According to r²SCAN, harmonic, cubic CuCd26Se26I (F-43m) (element: I) has a lowest optical phonon frequency ω_opt(Γ) in r2SCAN (< 0 if imaginary) of 30 cm⁻¹, a r2SCAN frequency of the highest-lying Γ phonon before the LO-TO correction of 204 cm⁻¹, a frequency of the most unstable phonon mode from r2SCAN (negative, or 0 if all modes are stable) of 0 cm⁻¹, a highest r2SCAN phonon frequency of 208 cm⁻¹, a first moment of the normalized r2SCAN phonon density of states of 120 cm⁻¹ and an ω_upper/ω_lower of the lowest phonon gap (r2SCAN, 1 if none) of 1.16.

According to r²SCAN, stannite CZSiS has a net spin moment of 0.00 μB per atom.

According to HSE06, orthorhombic NaSrCaSiO4F (Fmmm) has a theoretical band gap of 6.52 eV.

At the r²SCAN level, hexagonal Hf2CuAl3 (P63/mmc) shows a current spin polarization P (majority minus minority) of -29 %, a smallest principal plasma frequency of 2.91 eV, a largest principal plasma frequency of 4.21 eV, a resistivity × mean free path (ρλ) of 16.9 10⁻¹⁶ Ω m², a ρ × λ (best axis) of 11.4 10⁻¹⁶ Ω m² and a product of bulk resistivity and mean free path along the least favourable axis of 22.2 10⁻¹⁶ Ω m².

At the r²SCAN+U level, a neutral O vacancy in NiAl2O4 (P4122) shows a change in net magnetic moment per vacancy of 0.00 μB.

According to r²SCAN, orthorhombic niobium subcarbide (Nb2C) (Pbcn) has a net spin moment of 0.00 μB per atom.

At the r²SCAN level, monoclinic TlSr16Hf7O32 (P2/m) shows a K0 of 124 GPa.

According to r²SCAN, orthorhombic V4C3 (Cmmm) has a formation energy from the elements of -0.58 eV/atom.

According to HSE06, hexagonal HgMoTe2 (P-6m2) has a theoretical minimum direct energy gap of 1.56 eV and a theoretical electronic band gap Eg with SOC included of 1.22 eV.

At the r²SCAN+DMFT at 600 K with a fixed double counting level, rhombohedral Lu4Co7Ga (R-3m) (double counting: fixed, kelvin: 600) shows a minimum of the magnetic-ion character at the VBM and at the CBM (DMFT, 0 if gapless or if the gap is set by a wide band) of 0.00 %.

At the vdW-DF-cx level, Ga3PSe2 (R3m) shows an atomic volume of 23.2 Å3/atom.

At the r²SCAN+U+rVV10 level, a (011)-oriented surface of monoclinic copper(II) bisulfate (Cu(HSO4)2) (P21/c) shows a surface energy σ of 0.24 J m-2.

At the r²SCAN level, orthorhombic Cu4Se5S (Pmmn) shows a modulus of rigidity (G) of 15 GPa and an E-modulus of 42 GPa.

According to r²SCAN, rhombohedral IrPt4 (R-3m) has a mass per unit volume of 21.43 g/cm³, a formation energy ΔEcp relative to the most competing phases of 32 meV atom⁻¹, a cohesive energy per atom of 5.94 eV/atom and a density of states at the Fermi level of 1.58 per eV per atom.

According to r²SCAN, the (001) surface of Ti4TaC3N2 (I4/mmm) has a WF of 2.84 eV.

According to r²SCAN, cubic BaCu13 (Fm-3c) (face: (1 0 0)) has an average surface energy of the equilibrium crystal shape of 1.32 J m-2, a particle flatness (Wulff model) of 1, an equilibrium crystal shape (ECS) elongation of 1, a sphericity Ψ of the equilibrium particle shape of 0.98, a nanoparticle formation energy (size 5 nm) of 0.129 eV/atom and a {100} Wulff area fraction of 17 %.